Task: estimate the r2SCAN molecular dynamics result for the recoil ejection of HfCl4 from the surface of initially bare amorphous HfO2, then modified (added HCl: 7.5 per nm²) (kick along the outward normal to the group HfCl4 as a whole with ligands that it shared with its neighbours, which has 2 Hf-Cl and 2 Cl-Hf bonds to the surface and whose Hf lies 2.09 Å below the highest atom, 1.19 nm² cell at 0 K) (remark: not checked against measurements; a learned potential made the glass).
Answer: outward kinetic energy left to the HfCl4 once it has escaped (estimated after a recoil of 6.744 eV) 2.94 eV